DFT results

At the HSE06 level, B1 GaP (remark: doubtful: the k-mesh, or the interpolation on it, may be too coarse) shows a N(E) within ~0.4 eV of E$_F$ of 0.416 states/eV per atom.
At the r²SCAN level, Cd$_2$HgO$_3$ (R-3m, #166) shows a formation energy from the elements of -0.98 eV per atom.
According to LAK, the (110) LiAlSe2 surface (I-42d) (4.1 Å film) (remark: doubtful: it includes the strain energy of another functional's geometry) has a specific surface energy of 0.35 J m-2.
According to WC, Lu substituting for Hf in NaBiHf2O6 (C2/m) (1 in 6) has a net spin magnetic moment per cell of 0.997 μ_B and a maximum local spin moment of 0.242 μ_B.
According to r²SCAN+rVV10, a Si$_\text{Cu}$ center in L12 AuCu$_3$ (Pm-3m, #221) (1 in 24) has a N(E) within ~0.4 eV of E$_F$ of 0.282 states/eV per atom.
At the HSE06 level, the (010) surface of Ca$_5$LaN$_4$ (C2/m, #12) (5.4 Å film) shows a calculated E$_g$ of 0.00 eV.
At the GGA-PBEsol level, a (10-10)-oriented film of CrIr$_5$ (about 12 Å thick ({11-20} on the underlying hexagonal axes), with Rh for the outermost Ir) shows an average nearest-neighbor distance of 2.585 Å, a thickness excluding van der Waals radii of 10.68 Å and a substituent–host nearest-neighbor distance in the film of 2.532 Å.
According to r²SCAN, the (010) surface of Ca$_3$Ga$_2$Ge$_4$ (C2/m, #12) (4.1 Å film) has a calculated E$_g$^dir of 0.214 eV.
According to r²SCAN+rVV10, a neutral In$_\text{i}$ center in InGa$_5$Al$_2$N$_8$ (P-42m, #111) (32-atom cell, from the pure elements) has an energy of formation of 10.23 eV.
At the GGA-PBEsol level, a neutral V$_\text{S}$ center in Ti$_6$CoS$_2$ (P31m, #157) (27-atom cell, from the pure elements) shows an energy of formation of 4.98 eV.
At the HSE06 level, MgZrPtPd (F-43m) (remark: doubtful: it includes the strain energy of another functional's geometry) shows a formation energy from the elements of -0.98 eV per atom.
According to GGA-PBEsol, a (100)-oriented film of SnAs (about 8 Å thick, with Pb for the outermost Sn) (remark: doubtful) has a N(E) within ~0.2 eV of E$_F$ of 0.315 states/eV per atom.
According to rev-vdW-DF2, the (100) surface of Mg$_2$ZnN$_2$ (C2/m, #12) (4.6 Å film) (remark: doubtful: it includes the strain energy of another functional's geometry) has a specific surface energy of 1.57 J m-2.
At the GGA-PBEsol level, a Pd$_\text{Pt}$ center (site 1 of 2) in D0c Pt$_3$Al (1 in 24) shows a N(E) within ~0.4 eV of E$_F$ of 0.524 states/eV per atom.
According to HISS, a two-dimensional crystal of InGaSTe (R3m, #160) (2 layers) (remark: doubtful) has an electron affinity (EA) of 4.68 eV.
According to GGA-PBEsol, RuRh (P-3m1, #164) has a N(E) within ~0.2 eV of E$_F$ of 1.001 states/eV per atom and a mean magnitude of the group velocity on the Fermi surface of 4.583 10⁵ m/s.
According to GGA-PBEsol, a (100)-oriented film of ZrNb$_2$C$_2$ (about 10 Å thick (on the ordered crystal's own axes), with Si for the outermost C) has a work function of 4.61 eV.
At the GGA-PBEsol level, SrSbVO$_5$ (P-1, #2) shows an orientationally averaged effective hole mass (harmonic average) of 1.615 m0.
At the r²SCAN+D3(BJ) level, W3ReSe7Te (Pm) shows an a-axis lattice constant of 5.768 Å, a length of lattice vector b of 3.321 Å, a c lattice constant of 13.23 Å and a lattice angle β of the conventional cell of 90.53 °.
According to r²SCAN, Fe$_8$Co$_2$Ni$_5$Pt (Fmm2, #42) (close pair) has a N(E) within ~0.4 eV of E$_F$ of 0.734 states/eV per atom, a spin polarization near the Fermi level of -63.43 %, a net spin magnetic moment per cell of 60.88 μ_B, a maximum local spin moment of 3.080 μ_B and a defect pairing energy (negative when pairing is favourable) of 0.040 eV.
According to HISS+SOC, the (001) surface of YMoN3 (C2/c) (5.8 Å film) has an electron affinity (EA) of 3.36 eV.
According to HISS, a Sr$_\text{Ba}$ center in BaZrSiO$_5$ (C2/c, #15) (1 in 4) has a calculated largest energy gap near the Fermi level of 6.686 eV and a calculated energy gap between occupied and unoccupied states of 6.686 eV.
According to OFR2, Pb substituting for W in WGe2 (I4/mmm) (11.1% Pb) has a N(E) within ~0.4 eV of E$_F$ of 0.286 states/eV per atom.
According to MACE-MPA-0 (machine-learned potential), the (110) surface of La$_2$O (P4/mmm, #123) (5.1 Å film) has a specific surface energy of 0.68 J m-2.